{"formula": "MgBeTe2", "sg": "I-42d", "xc": "r2SCAN+rVV10", "magnetic moment [Bohr magnetons per atom]": 0.0}
{"formula": "orthorhombic Cs3CuPdS4", "sg": "Cmc2_1", "xc": "DFT-r2SCAN", "magnetic moment [Bohr magnetons per atom]": 0.0}
{"formula": "I-Cu2WSe4", "xc": "HSE06+D3", "magnetic moment [Bohr magnetons per atom]": 0.0}
{"formula": "LaOF", "sg": "F-43m", "xc": "DFT-r2SCAN", "magnetic moment [Bohr magnetons per atom]": 0.0}